Formula, System, Functional, Remark, Added area-specific resistance vs. the undoped boundary [fΩ m²], Resistance–area product (RA) [fΩ m²], Mean electron reflectivity [%], Landauer–Büttiker conductance per unit area [×10¹⁵ S/m²]
F-doped Σ5 (210)[001] symmetric tilt grain boundary in fcc Cu, "dopant on Cu site, 7.0 dopant atoms/nm²", LAK + Landauer transport, the same calculation in r2SCAN missed its lab check on pure metals' clean boundaries; the solute changed the boundary's structure, 1.32, 1.47, 62.9, 0.4284
O at the (11-21)[1-100] symmetric tilt grain boundary in hcp Ru, "interstitial, 4.77 solute atoms/nm²", r²SCAN + Landauer transport, this method missed its lab check on pure metals' clean boundaries; the solute changed the boundary's structure, 0.339, 0.735, 53.6, 0.7292
RuAl (CsCl structure) Σ3 (112)[1-10] STGB containing Sn substituted for Al, number of solute atoms per unit GB area = 1.15 nm⁻², r²SCAN + Landauer transport, this method missed its lab check on pure metals' clean boundaries; may not be converged, -0.017, 0.638, 46.5, 0.7288
Mg at the [1-10]-tilt Σ11 (113) symmetric grain boundary in fcc Ir, "dopant on Ir site, 8.16 dopant atoms/nm²", PBEsol + Landauer transport, the same calculation in r2SCAN missed its lab check on pure metals' clean boundaries; may not be converged, 0.627, 0.905, 64.9, 0.7175
O-decorated Σ9 (114)[1-10] symmetric tilt grain boundary in bcc Mo, "interstitial, 1.19 solute atoms/nm²", LAK + Landauer transport, the same calculation in r2SCAN missed its lab check on pure metals' clean boundaries, 0.093, 1.05, 55.4, 0.5283
Ti-doped Σ5 (210)[001] symmetric tilt grain boundary in fcc Rh, "dopant on Rh site, 6.19 dopant atoms/nm²", r²SCAN + Landauer transport, this method missed its lab check on pure metals' clean boundaries; may not be converged, 0.509, 0.818, 65.8, 0.8052
tin replacing aluminum at a Σ5 (310)[001] symmetrical tilt boundary in CsCl-structured NiAl, number of solute atoms per unit GB area = 1.29 nm⁻², r²SCAN + Landauer transport, this method missed its lab check on pure metals' clean boundaries; may not be converged, 0.039, 0.614, 38.1, 0.6198